DFT results

Q: What does DFT (PBEsol) give for a 2D sheet of Sc2SbAsSTe5?
A: The mixing energy relative to isostructural Sc2Sb2STe5 and Sc2As2STe5 sheets is 7.912 meV/atom.